Computed values

HSE06 run on strontium- and tin-codoped wurtzite AlN, with 8.33% and 8.33% of cation sites occupied, respectively, zero pressure, one Al₄₀Sr₄Sn₄N₄₈ SQS finished: open-circuit LA velocity along c, vL^D = 9.21 km/s
rev-vdW-DF2 run on the reaction SiH2N(C(CH3)(NCH3))(CH3)* → SiHN(C(CH3)(NCH3))(CH3)* + H* on Ni-terminated δ-Ni2Si(100) (axes b < a < c) finished: Si–H distance in the transition state, breaking bond = 2.33 Å, imaginary frequency of the transition state (magnitude, rigid slab) = 463 cm-1, Bader charge on the adsorbate in the transition state (net) = -0.12 e, E_ZPE(TS) − E_ZPE(IS) = -0.08 eV
HSE06 on r²SCAN geometries run on amorphous InGaZnO4 of low density (5.53 g/cm³), Zn atom (neighbours O at 1.94, 1.99, 2.02 and 2.07 Å; H at 1.67 Å; nearest metal Ga at 2.91 Å; 1.67 Å from the defect) at interstitial H (charge 0; as H on metal; nearest metals Zn at 1.7 Å, Zn at 1.7 Å, Ga at 3.0 Å, Zn at 3.3 Å and In at 3.4 Å) (remark: a learned potential made the glass; the structure isn't a minimum in HSE06; the isotropic part lacks core polarization; this form is never the stable one in HSE06) finished: ⁶⁷Zn isotropic hyperfine parameter A_iso = -9.7 MHz, ⁶⁷Zn HFC tensor principal value of least magnitude = 13.3 MHz, intermediate-magnitude principal component of the zinc-67 hyperfine interaction = -18.2 MHz, largest-magnitude principal component of the zinc-67 hyperfine interaction = -24.2 MHz
r2SCAN run on Mg on Ta's site in amorphous Ta50Si20N30, mean over sites (remark: not checked against measurements; a learned potential made the glass; sites were chosen for an easy hop of the host's atom) finished: vacancy binding energy, Eb, with a neighbouring Ta vacancy (positive if attractive) = 0.41 eV, energy barrier for hopping into an adjacent Ta vacancy = 0.41 eV, difference in vacancy-mediated diffusion activation energy from Ta self-diffusion, taken as barrier difference less vacancy binding energy = -1.71 eV
optB86b-vdW run on 7-layer stack of H-MoTe2 in AbA BcB CaC AbA BcB CaC AbA stacking, sites labeled bottom to top, uppercase for anions and lowercase for cations (remark: not checked against measurements) finished: interlayer distance between the facing atomic planes of layers 1 and 2 from the bottom = 3.446 Å, interlayer distance between the facing atomic planes of layers 2 and 3 from the bottom = 3.450 Å, interlayer distance between the facing atomic planes of layers 3 and 4 from the bottom = 3.450 Å, interlayer distance between the facing atomic planes of layers 4 and 5 from the bottom = 3.450 Å, interlayer distance between the facing atomic planes of layers 5 and 6 from the bottom = 3.450 Å, interlayer distance between the facing atomic planes of layers 6 and 7 from the bottom = 3.447 Å
r²SCAN+rVV10//rev-vdW-DF2 run on CF₃C(O)₂CC(CF₃)O* dissociation into CC(CF₃)O* and CF₃C(O)O* on Rh(211) (remark: not checked against measurements; the slab's lower magnetic state isn't used) finished: reaction energy relative to isolated adsorbed species, without coadsorbate interactions = -1.77 eV
HSE06 run on Heusler Cu₂InLu, structure optimized with r2SCAN finished: average Fermi velocity = 9.00 ×10⁵ m/s
r2SCAN run on c-Si, C–C defect pair (Cᵢ–Cᵢ), charge -1, C2h symmetry, local vibrational mode: the 5th highest of 5, mostly of atoms other than the defect's C and C finished: harmonic frequency ω = 551 cm-1
RPBE on rescaled rev-vdW-DF2 geometries run on Ru/Si-terminated CsCl-type RuSi(110) with one Ru atom replaced by Ga at a depth of 0.2 Å (remark: the same calculation in rev-vdW-DF2 missed its lab check on pure metals) finished: substitutional impurity formation energy (μ_Ga set by gaseous GaH₃ minus 3/2 H₂, μ_Ru by bulk solid Ru) = -0.01 eV, E_seg (vs. equivalent site 4.2 Å deep, negative when this site is preferred) = -2.04 eV
PBEsol ΔSCF on r²SCAN+rVV10 geometries run on clean (110)-oriented RuAl surface, C atom (in CH3; bonded to 3 H, and to 2 Ru of the surface) of reacted SiMe3(NHSiMe3) (split into C5H16NSi2 (on Ru) and CH3 (on Ru)), at a coverage of 1.00/nm² (remark: its lab check passed, but had no case like this; other products may be lower) finished: C 1s binding energy (referenced to the Fermi level, calibrated to one measured line) = 284.01 eV
HSE06 run on alpha-quartz SiO2 (P3221), Hf on Si's site next to a vacancy of O, net spin 0 μB at charge 0 and 1 μB at charge -1 (remark: the same atoms are lower as another defect; such values missed their lab check) finished: structural relaxation energy of the q = 0 state from the atomic positions of the q = -1 state = 1.05 eV, S (q = 0, from the q = -1 geometry) = 24, effective phonon energy ħΩ in charge state 0, along the 0/-1 configuration coordinate = 34 meV, structural relaxation energy of the q = -1 state from the atomic positions of the q = 0 state = 1.02 eV, S (q = -1, from the q = 0 geometry) = 22, effective phonon energy ħΩ in charge state -1, along the 0/-1 configuration coordinate = 35 meV
ωB97M-V//ωB97X-D3(BJ) run on the gas-phase dissociation Co(CO)2(NO)(OH2)⁺ → Co(CO)(NO)(OH2) + CO⁺ (remark: not checked against measurements; spin-contaminated) finished: D(0 K) = 8.51 eV
r²SCAN with semicore states run on amorphous oxide with a metal composition of In:Ga:Zn = 1:2:1, pristine structure (remark: such values missed their lab check; a learned potential made the glass) finished: average magnitude of the ¹⁷O quadrupole coupling constant C_Q (mean of 4 melt-quenched structures) = 4.14 MHz, mean absolute C_Q(¹⁷O), min. of 4 quenched samples = 3.99 MHz, ¹⁷O NMR quadrupolar coupling C_Q (mean absolute value, maximum over 4 melt-quench models) = 4.35 MHz, scatter (1σ) of the mean size of the quadrupole coupling C_Q of ¹⁷O (over 4 quenched samples) = 0.16 MHz, mean size of the quadrupole coupling C_Q of ⁶⁷Zn (mean over 4 quenched samples) = 24.2 MHz, mean size of the quadrupole coupling C_Q of ⁶⁷Zn (lowest of 4 quenched samples) = 22.3 MHz
RPBE on rescaled rev-vdW-DF2 geometries run on As-substituted CoSi₂(111) (Si-terminated, one Si → As, site depth 6.1 Å) (remark: the same calculation in rev-vdW-DF2 missed its lab check on pure metals; the thin clean slab is slightly more stable with its upper planes slid) finished: substitutional impurity formation energy (μ_As set by gaseous AsH₃ minus 3/2 H₂, μ_Si by bulk solid Si) = 0.44 eV
scalar-relativistic r²SCAN run on Be–Tc pair (neutral atoms, isolated), lowest-lying state found, measured from the free-atom dissociation limit (remark: not checked against measurements) finished: V(r = 0.35 Å) = 1028.2 eV, V(r = 0.4 Å) = 723.3 eV, V(r = 0.45 Å) = 520.8 eV, V(r = 0.5 Å) = 383.9 eV, V(r = 0.6 Å) = 221.1 eV
HSE06 run on single H trapped at an O vacancy in amorphous Ga–Zn–O with an Ga:Zn cation ratio of 1:5 (remark: a learned potential made the glass; not checked against measurements; the RPA puts such levels lower in energy; some of its traps are shallow in r2SCAN, and may ionise in a larger cell) finished: site-to-site standard deviation of the +1/-1 thermodynamic transition level = 0.21 eV, site-to-site standard deviation of the +1/-1 thermodynamic transition level, allowing any energy-lowering hop in each charge state = 0.21 eV
RPBE//rev-vdW-DF2 run on an adlayer of atomic Cl on Al/Ir-terminated IrAl(110), 1.02 nm² cell (remark: not checked against measurements) finished: mean energy of formation per adsorbate from Cl₂(g) at 8.8 per nm² = -1.29 eV, mean energy of formation per adsorbate from Cl₂(g) at 11.7 per nm² = -0.84 eV
LAK on r²SCAN geometries run on amorphous In-Ga-Zn oxide (In:Ga:Zn = 4:2:3), O atom (bonded to 2 In and 1 Ga; 2.89 Å from the defect) at an O vacancy holding one H (charge -1; as H on metal; the missing O was bonded to 3 In; nearest metals In at 1.7 Å, In at 2.1 Å, In at 2.3 Å, Ga at 3.0 Å and Zn at 3.1 Å) (remark: such values missed their lab check; a learned potential made the glass; it may ionize in a larger cell; metals trap two of the electrons, and in HSE06 such forms are almost never as stable as charge +1) finished: oxygen-17 quadrupolar coupling C_Q = 5.01 MHz
PBEsol ΔSCF on r²SCAN geometries run on C (Fd-3m), Mg on C's site next to O on C's site, charge -2, atom: Mg with 1 O at 1.72 Å and 10 C at 1.85 to 2.58 Å, part of the defect (remark: such values missed their lab check, which had only other elements; the frozen core may make Mg's shifts 10 to 20% too large) finished: Mg 2p core-level shift with respect to Mg_C in the -2 charge state = 0.96 eV
CCSD(T)//PBE0-D3(BJ) run on the gas-phase reaction Zn(C2H5)I → ZnHI + C2H4 (remark: the same calculation in ωB97M-V missed its lab check on main-group barriers) finished: enthalpy of activation at 298 K for a single step = 204.9 kJ mol⁻¹
scalar-relativistic r²SCAN run on Al–In pair (neutral atoms, isolated), lowest electronic state found, unrestricted calculation finished: ⟨S^2⟩ at 0.5 Å separation = 0.00, ⟨S^2⟩ at 0.6 Å separation = 0.00, ⟨S^2⟩ at 0.7 Å separation = 0.00, ⟨S^2⟩ at 0.8 Å separation = 2.01, ⟨S^2⟩ at 0.9 Å separation = 2.01, ⟨S^2⟩ at 1 Å separation = 2.01
LAK + Landauer transport run on silver incorporated on the aluminum sublattice at the Σ5 (310) symmetric tilt grain boundary about [001] in CsCl-type NiAl, solute coverage 3.86 atoms/nm² (remark: the same calculation in r2SCAN missed its lab check on pure metals' clean boundaries; the solute changed the boundary's structure; may not be converged) finished: added area-specific resistance vs. the undoped boundary = 0.12 fΩ m², RA product = 0.715 fΩ m², mean electron reflectivity = 41.6 %, areal Landauer conductance = 0.5823 ×10¹⁵ S/m²
LAK on r²SCAN geometries run on Te-substituted GaN (P63mc, N-site dopant fraction 2.78%, dopant concentration 1.2×10²¹ cm⁻³), neutral dopants arranged periodically, fixed undoped r2SCAN cell, without spin-orbit interaction (remark: not checked against measurements; the valence band edge is ill-defined) finished: valence band edge shift due to doping (lowest split component) = -0.232 eV, spectral weight w of the lowest-lying state split from the VB edge = 45 %, doping-induced shift of the second-lowest sublevel of the split valence band edge = 0.289 eV, share of the valence-band-edge spectral weight in the second-lowest split level = 48 %
r2SCAN run on monoclinic O₂Zr, H–Al defect pair (Hᵢ–Al(Zr)), charge -2, atom: O with 1 Al at 1.87 Å and 3 Zr at 2.19 to 2.31 Å, 1.9 Å from the defect finished: net Bader charge on O in the ground state = -1.43 e, O Bader charge variation ΔQ with respect to the perfect lattice = -0.07 e